Formula	Space group	Case	Theory	Result
rhombohedral Al5Mo	R-3c, #167	substitutional Mg impurity at the Mo site (Mg_Mo), 1 of 8 replaced	PBEsol	substitutional energy 2.52 eV
tetragonal Zn2CuTi3	P4/mmm, #123	neutral Ti vacancy defect (Vac_Ti) (next to 4 Cu, 4 Ti and 4 Zn), supercell of 24 atoms	PBEsol	density of electronic states g(E) within roughly 0.4 eV on either side of the Fermi level 1.154 states/eV per atom
tetragonal Sn3Au6Pd7	P4/mmm, #123	neutral Sn vacancy defect (Vac_Sn) (next to 4 Au and 8 Pd), 32-atom simulation cell, with respect to the elemental phases	r²SCAN	E_form 1.74 eV
orthorhombic ScCa2O3(001) surface	Immm, #71	d_slab = 9.9 Å	MS0	density of electronic states g(E) within roughly 0.2 eV on either side of the Fermi level 0.258 states/eV per atom
Ba2Sr2Bi2S	I4/mmm	-	PBEsol	hole eff. mass (directional harmonic avg.) 0.395 m0
A15 IrTi3	-	substitutional Hf impurity at the Ti site (Hf_Ti), 1 of 24 replaced	r²SCAN	density of electronic states g(E) within roughly 0.4 eV on either side of the Fermi level 1.222 states/eV per atom
Ga2ZrSc2	-	slab model of the (101) surface, ~12 Å thick, indexed on the ordered crystal's axes, outermost Ga replaced by In	HSE06	density of electronic states g(E) within roughly 0.2 eV on either side of the Fermi level 0.676 states/eV per atom
hexagonal BiCa	P63/mmc, #194	-	r²SCAN	cell length a 4.896 Å; lattice parameter c 6.706 Å; mass per unit volume 5.942 g cm⁻³; average nearest-neighbor distance ⟨dNN⟩ 3.286 Å; min. internuclear distance 3.286 Å